Calculated properties

crystal, system, method, remark, "classical thermal barrier for electron capture from the 1D configuration-coordinate model, starting charge state +1 [eV]", "Marcus electron-capture barrier, q = +1 [eV]", classical hole capture barrier at charge 0 from the configuration coordinate diagram [eV], "non-radiative hole-capture barrier by Marcus theory, starting from charge state 0 [eV]"
O1 Zn1, "gold on the zinc site, total magnetic moment 0 μB for q = +1 and 1 μB for q = 0", DD-r²SCAN, "a lower electronic state was found; one vibration describes it poorly; such barriers missed their lab check, and real ones can be far lower", 0.00, 0.02, 0.01, 0.01